According to r2SCAN, a (110)-oriented surface of Sr2Ca2Mg [I4/mmm, #139] (8.8 Å film) (remark: doubtful) has a density of states within about 0.2 eV of the Fermi level of 1.158 states/eV per atom. At the PBEsol level, a (101)-oriented surface of Ba2Ag6As5 [I4/mmm, #139] (8.9 Å film) shows a density of states within about 0.2 eV of the Fermi level of 0.344 states/eV per atom. According to r2SCAN, a (11-20)-oriented surface of AgAuPdSn [P3m1, #156] (7.7 Å film) has a density of states within about 0.2 eV of the Fermi level of 0.366 states/eV per atom. According to PBEsol, the (010) surface of La4Br5Cl [C2/m] (8.0 Å film) has a density of states within about 0.2 eV of the Fermi level of 0.926 states/eV per atom.